Simulation summary

amorphous In-Ga-Zn oxide (In:Ga:Zn = 3:1:2), metal with a share of the trapped electrons at an O vacancy (charge 0) by LAK on r²SCAN geometries (remark: such values missed their lab check, which had only other elements; a learned potential made the glass; some sites may ionize in a larger cell; some sites include a lasting rearrangement of the glass) => ¹¹⁵In C_Q magnitude (mean of the 11 sites with 5 O neighbors) 192 MHz